DFT results

Within N12, Sc2Hf5ZrN8 [I4/mmm, tetragonal] is found to have a density of states within about 0.4 eV of the Fermi energy of 0.283 states/eV per atom and a ΔE_mix vs. Pm-3m ScZr3N4 and Pm-3m ScHf3N4 of -1.871 meV per atom.

Within PET-OMat-S (machine-learned potential), Pt_{Ni} in RhNi2Zn3 [P4/mmm, tetragonal] (substitution level 1/8) is found to have an energy of substitution of -0.58 eV.

Within SCAN, BaCaRh6Ge4 [P6/mmm, hexagonal] (remark: doubtful: it includes the strain energy of another functional's geometry) is found to have a ΔE_mix vs. P6/mmm BaRh3Ge2 and P6/mmm CaRh3Ge2 of 14.36 meV per atom.

Al2PAs [Pmm2, orthorhombic] was studied in HSE06, where its computed widest band gap in the vicinity of the Fermi level equals 2.045 eV and its computed E_LUMO − E_HOMO equals 2.045 eV.